DFT results

At the SevenNet-l3i5 (machine-learned potential) level, ZnGeN2 (zinc germanium dinitride) (P3m1) shows a softest optical mode frequency at q = 0 (negative if unstable) of 116.8 cm-1.

According to LDA, CCr3Hf2N4 (R-3m) (constrained to the Hf2Ti3CN4 lattice) has a calculated band-gap energy of 0.0 eV.

According to PBE, a freestanding sheet of PtS4Zr (-0.8% uniaxial strain along the shortest lattice vector) has a strain energy Es of 0.666 meV/atom and a uniaxial stress as force per unit width (positive for tension) of -0.693 N/m.

At the PBE0 level, TiSiO4 (titanium orthosilicate) (P321) shows a calculated band-gap energy of 6.2 eV.

According to PBEsol, ordered W0.75Mo0.25O3 (Pmm2) (under biaxial strain of +0.75% in the (100) plane) (remark: doubtful) has a me* of 0.23 m0.

According to PBEsol, ordered Sn0.5Ge0.5 (P63mc) has a ΔHf of 0.0 eV/atom.

At the HSE06@PBE level, F2HNa3 (C2/m) (uniaxially strained by -1.6% along [100]) shows a calculated band-gap energy of 5.4 eV.

At the optB88-vdW level, S2SeSn4Te (Pm) shows an orientationally averaged effective hole mass (harmonic average) of 0.855 m0, a shear modulus (VRH average) of 13.37 GPa, a Hill Young's modulus EH of 33.80 GPa and a ν_VRH of 0.264.

According to PBEsol, ordered CdSe0.5Te0.5 (P3m1) has an average volume per atom of 31 Å^3/atom.

At the LAK level, Pb2ZrTiO6 (lead zirconate titanate 50/50) (Pmm2) (remark: doubtful) shows a me* of 1.28 m0.

According to SevenNet-0 (machine-learned potential), BiLi2NbO6 (R3) (under biaxial strain of -1% in the (0001) plane) has a strain energy Es of 1.604 meV/atom and a mean in-plane normal stress in the tension-positive convention of -2.080 GPa.

According to SCAN, GeS4Se4Sn2Ti (C2) has a calculated band-gap energy of 1.3 eV.

According to PBE, Co2H6SnZr (Amm2) (AFM stacking of FM (100) layers) has a calculated band-gap energy of 0.0 eV.

According to PBE, FeO3Tl (R-3c) (under biaxial strain of -3% in the (10-10) plane) has a density of states N(E) averaged over approximately EF ± 0.2 eV of 0.500 states/eV per atom, a spin polarization ratio near the Fermi energy of -46.86 %, a maximum spin magnetic moment on a single atom of 2.624 μ_B, a strain energy Es of 16.02 meV/atom and a mean in-plane normal stress in the tension-positive convention of -7.493 GPa.

At the PBE level, Al2InN4Sc (P2/m) shows a cell parameter a of 5.293 Å, a b-axis length of 3.084 Å, a length of lattice vector c of 5.370 Å, a ρ of 5.410 g/cc, a nearest-neighbor distance averaged over all atoms of 2.125 Å and a β (conventional cell) of 109.2 °.

At the PBE level, SiGe (P3m1) (+2.4% uniaxial strain along [11-20]) (remark: doubtful: the gap is so narrow that the bands may be crossed or inverted) shows a calculated minimum direct energy gap of 0.125 eV.